- LiZnVO4 in Cmcm: DFT-r2SCAN total magnetic moment per atom 0.00 μ_B/atom
- Cu₃K₃P₂ in R-3m, #166: DFT-HSE06 total magnetic moment per atom 0.00 μ_B/atom
- BaCuP in P2₁3, #198: r²SCAN+rVV10 total magnetic moment per atom 0.00 μ_B/atom
- MoO₁₂Y₆ in R-3, #148: DFT-r2SCAN total magnetic moment per atom 0.00 μ_B/atom